Calculated properties

Ti2MoAl3 [Cmmm]
functional: mBEEF
density of states within about 0.2 eV of the Fermi level: 0.679 states/eV per atom

CoNi5 [P4/mmm, #123], +0.5% biaxial strain in the (001) plane
functional: DFT-PBEsol
density of states within about 0.2 eV of the Fermi level: 1.386 states/eV per atom
spin polarisation near the Fermi level: -75.87 %
largest spin moment on one atom: 1.714 μB
energy relative to the unstrained cell: 0.540 meV/atom
mean in-plane stress, positive in tension: 1.536 GPa

NiZn3 [I4/mmm, #139], on the lattice of NiAu3
functional: DFT-PBEsol
remark: doubtful: the average over energy may be far from the value at the Fermi level itself, and can even change the other way
density of states within about 0.2 eV of the Fermi level: 0.414 states/eV per atom

Ca3LaSe4 [Cmmm, #65], -2.25% uniaxial strain along [010], other dimensions held
functional: r²SCAN-L
density of states within about 0.2 eV of the Fermi level: 0.289 states/eV per atom

CoMn2Ru5 [P3m1, #156]
functional: DFT-r2SCAN
density of states within about 0.2 eV of the Fermi level: 0.887 states/eV per atom
spin polarisation near the Fermi level: -14.94 %
largest spin moment on one atom: 3.661 μB

Ti2VSi3 [Amm2], +1% biaxial strain in the (010) plane
functional: LDA (VWN)
density of states within about 0.2 eV of the Fermi level: 0.659 states/eV per atom

Y2RuZnC [P4/mmm]
functional: r²SCAN+rVV10+SOC
density of states within about 0.2 eV of the Fermi level: 0.268 states/eV per atom

AsCoSc2 [Amm2, #38], -1.2% biaxial strain in the (010) plane
functional: DFT-PBEsol
density of states within about 0.2 eV of the Fermi level: 0.765 states/eV per atom
mean Fermi velocity: 2.202 10⁵ m/s
energy relative to the unstrained cell: 2.898 meV/atom
mean in-plane stress, positive in tension: -2.111 GPa

In6SiSr2 [P-3m1, #164]
functional: DFT-r2SCAN
density of states within about 0.2 eV of the Fermi level: 0.416 states/eV per atom

NbW2CN2 [Amm2], -1% uniaxial strain along [100]
functional: DFT-r2SCAN
density of states within about 0.2 eV of the Fermi level: 0.311 states/eV per atom
energy relative to the unstrained cell: 2.733 meV/atom
uniaxial stress, positive in tension: -8.157 GPa

AlNNb [P4/nmm, #129]
functional: DFT-r2SCAN
density of states within about 0.2 eV of the Fermi level: 0.367 states/eV per atom

CoMoPt2 [Cmcm, #63]
functional: MN15-L
density of states within about 0.2 eV of the Fermi level: 0.954 states/eV per atom
spin polarisation near the Fermi level: -17.02 %
largest spin moment on one atom: 2.076 μB